First-principles data

Q: What does LAK on r2SCAN geometries give for an O atom (bonded to 4 In; 3.69 Å from the defect) at an O vacancy holding two H (charge +2; as one H on metal and a hydroxyl; the missing O was bonded to 3 In and 1 Zn; nearest metals Zn at 1.9 Å, In at 2.2 Å, In at 2.2 Å, In at 2.7 Å and Zn at 3.3 Å) in amorphous In-Zn oxide (In:Zn = 1:1) (remark: such values missed their lab check; a learned potential made the glass; the structure isn't a minimum in HSE06)?
A: The ¹⁷O C_Q is 5.83 MHz.

Q: What does HSE06 on r2SCAN geometries give for an O atom (bonded to 2 Ga and 1 Zn at 1.84 to 1.99 Å) in amorphous InGaZnO4 (cooled at 270 K/ps) (defect-free, quenched sample 8) (remark: such values missed their lab check; a learned potential made the glass)?
A: The ¹⁷O C_Q is 4.51 MHz.

Task: estimate the LAK on r2SCAN geometries result for an O atom (bonded to 2 Ga and 1 Zn; 3.72 Å from the defect) at an O vacancy (charge 0; the missing O was bonded to 1 In, 1 Ga and 2 Zn; nearest metals Zn at 1.8 Å, Ga at 2.1 Å, In at 2.5 Å, Zn at 2.6 Å and Zn at 2.9 Å) in amorphous In-Ga-Zn-O (In:Ga:Zn = 1:1:2) (remark: such values missed their lab check; a learned potential made the glass).
Answer: ¹⁷O C_Q 4.09 MHz

Q: What does r2SCAN meta-GGA give for an O atom (bonded to 2 In and 1 Ga; 3.28 Å from the defect) at an O vacancy (charge 0; the missing O was bonded to 1 In and 2 Ga; nearest metals In at 1.7 Å, Ga at 1.8 Å, Ga at 2.5 Å, Ga at 3.3 Å and In at 3.4 Å) in amorphous oxide of In and Ga in the atomic ratio 2:1 (remark: such values missed their lab check; a learned potential made the glass; includes a lasting rearrangement of the glass)?
A: The ¹⁷O C_Q is 6.04 MHz and the quadrupolar asymmetry is 0.05.

Q: What does HSE06 on r2SCAN geometries give for an O atom (bonded to 2 In, 1 Ga and 1 Zn at 2.07 to 2.25 Å) in amorphous In-Ga-Zn oxide (In:Ga:Zn = 1:4:1) (defect-free, quenched sample 1) (remark: such values missed their lab check; a learned potential made the glass)?
A: The ¹⁷O C_Q is -1.81 MHz.

Q: What does r2SCAN meta-GGA give for an O atom (neighbours Ga at 1.86 Å (which has 4 O), Zn at 1.98 Å (4 O), In at 2.19 Å (6 O), In at 2.21 Å (5 O); 3.99 Å from the defect) at an O vacancy (charge 0; the missing O was bonded to 3 In and 1 Zn; nearest metals In at 1.7 Å, In at 1.9 Å, Zn at 2.2 Å, In at 2.7 Å and In at 3.5 Å) in amorphous In-Ga-Zn-O (In:Ga:Zn = 5:1:3) (remark: such values missed their lab check; a learned potential made the glass)?
A: The ¹⁷O C_Q is -3.14 MHz and the quadrupolar asymmetry is 0.32.

Task: estimate the LAK on r2SCAN geometries result for an O atom (bonded to 1 In and 2 Ga at 1.84 to 2.07 Å) (the lower in coupling of 2 such) in amorphous oxide of In and Ga in the atomic ratio 1:5 (defect-free, melt-quenched sample 1) (remark: such values missed their lab check; a learned potential made the glass).
Answer: ¹⁷O C_Q 4.55 MHz

Task: estimate the LAK on r2SCAN geometries result for an O atom (bonded to 1 Ga and 2 Zn; 2.37 Å from the defect) at interstitial H (charge -1; as H on metal; nearest metals In at 1.7 Å, Zn at 2.3 Å, Ga at 3.0 Å, In at 3.4 Å and In at 3.4 Å) in amorphous In-Ga-Zn-O (In:Ga:Zn = 2:1:1) (remark: such values missed their lab check; a learned potential made the glass; usually not the lowest form at this charge).
Answer: ¹⁷O C_Q 6.03 MHz

Task: estimate the HSE06 on r2SCAN geometries result for an O atom (bonded to 3 Ga; 1.73 Å from the defect) at interstitial H (charge +1; as a hydroxyl; nearest metals Ga at 2.4 Å, Ga at 2.5 Å, Ga at 2.5 Å, Ga at 2.7 Å and Ga at 2.8 Å) in amorphous Ga2O3 (a-Ga2O3) (remark: such values missed their lab check; a learned potential made the glass).
Answer: ¹⁷O C_Q 5.45 MHz

Task: estimate the LAK on r2SCAN geometries result for an O atom (bonded to 3 In and 1 Zn at 1.98 to 2.26 Å) in amorphous In-Ga-Zn-O (In:Ga:Zn = 2:2:1) (defect-free, melt-quenched sample 2) (remark: such values missed their lab check; a learned potential made the glass).
Answer: ¹⁷O C_Q 2.73 MHz

Task: estimate the LAK on r2SCAN geometries result for an O atom (bonded to 2 In and 2 Zn; 3.56 Å from the defect) at an O vacancy holding two H (charge +2; as one H on metal and a hydroxyl; the missing O was bonded to 2 In and 1 Ga; nearest metals In at 2.1 Å, In at 2.4 Å, Ga at 2.4 Å, Ga at 3.2 Å and Zn at 3.5 Å) in amorphous In-Ga-Zn-O (In:Ga:Zn = 3:1:2) (remark: such values missed their lab check; a learned potential made the glass; the sign means little, as η is near 1).
Answer: ¹⁷O C_Q 2.90 MHz

Q: What does HSE06 on r2SCAN geometries give for an O atom (bonded to 2 Ga and 2 Zn; to 2 Ga and 1 Zn without the defect; 3.94 Å from the defect) at interstitial H (charge -1; as H on metal; nearest metals Zn at 1.6 Å, Zn at 1.9 Å, Zn at 2.6 Å, Zn at 2.8 Å and Zn at 2.9 Å) in amorphous In-Ga-Zn-O (In:Ga:Zn = 1:1:4) (remark: such values missed their lab check; a learned potential made the glass; usually not the lowest form at this charge; includes a lasting rearrangement of the glass)?
A: The ¹⁷O C_Q is 4.86 MHz.

Q: What does r2SCAN meta-GGA give for an O atom (bonded to 1 Ga and 3 Zn; 2.74 Å from the defect) at an O vacancy holding one H (charge -1; as H on metal; the missing O was bonded to 1 Ga and 2 Zn; nearest metals Ga at 1.5 Å, Zn at 1.7 Å, Zn at 1.8 Å, Zn at 2.7 Å and Ga at 3.3 Å) in amorphous In-Ga-Zn-O (In:Ga:Zn = 1:3:6) (remark: such values missed their lab check; a learned potential made the glass; metals trap two of the electrons, and in HSE06 such forms are almost never as stable as charge +1)?
A: The ¹⁷O C_Q is 2.26 MHz and the quadrupolar asymmetry is 0.77.

Task: estimate the r2SCAN with semicore states result for an O atom (bonded to 2 Ga and 1 Zn at 1.83 to 1.93 Å) in amorphous In-Ga-Zn-O (In:Ga:Zn = 1:3:2) (defect-free, melt-quenched sample 2) (remark: such values missed their lab check; a learned potential made the glass).
Answer: ¹⁷O C_Q 5.13 MHz

Task: estimate the r2SCAN meta-GGA result for an O atom (bonded to 3 In; 3.65 Å from the defect) at interstitial H (charge +1; as a hydroxyl; nearest metals Ga at 2.4 Å, Ga at 2.5 Å, In at 2.5 Å, In at 2.6 Å and Ga at 3.1 Å) in amorphous oxide of In and Ga in the atomic ratio 1:1 (remark: such values missed their lab check; a learned potential made the glass).
Answer: ¹⁷O C_Q 4.72 MHz and quadrupolar asymmetry 0.47

Task: estimate the r2SCAN with semicore states result for an O atom (bonded to 2 Ga and 1 Zn at 1.86 to 1.96 Å) in amorphous oxide of Ga and Zn in the atomic ratio 1:1 (defect-free, melt-quenched sample 2) (remark: such values missed their lab check; a learned potential made the glass).
Answer: ¹⁷O C_Q 4.89 MHz

Task: estimate the HSE06 on r2SCAN geometries result for an O atom (bonded to 1 In and 4 Zn at 1.98 to 2.45 Å) in amorphous oxide of In and Zn in the atomic ratio 1:3 (defect-free, melt-quenched sample 2) (remark: such values missed their lab check; a learned potential made the glass).
Answer: ¹⁷O C_Q 3.48 MHz

Task: estimate the HSE06 on r2SCAN geometries result for an O atom (bonded to 4 In; 2.86 Å from the defect) at an O vacancy holding one H (charge -1; as H on metal; the missing O was bonded to 2 In and 2 Ga; nearest metals Ga at 2.0 Å, In at 2.2 Å, In at 2.4 Å, Ga at 2.5 Å and Ga at 3.3 Å) in amorphous oxide of In and Ga in the atomic ratio 3:1 (remark: such values missed their lab check; a learned potential made the glass; it may ionize in a larger cell; metals trap two of the electrons, and in HSE06 such forms are almost never as stable as charge +1; includes a lasting rearrangement of the glass; the sign means little, as η is near 1).
Answer: ¹⁷O C_Q -1.04 MHz

Task: estimate the LAK on r2SCAN geometries result for an O atom (bonded to 4 In; 3.98 Å from the defect) at an O vacancy (charge +2; the missing O was bonded to 1 In and 2 Zn; nearest metals In at 2.4 Å, Zn at 2.4 Å, Zn at 2.7 Å, In at 3.6 Å and In at 3.7 Å) in amorphous oxide of In and Zn in the atomic ratio 5:1 (remark: such values missed their lab check; a learned potential made the glass).
Answer: ¹⁷O C_Q -2.02 MHz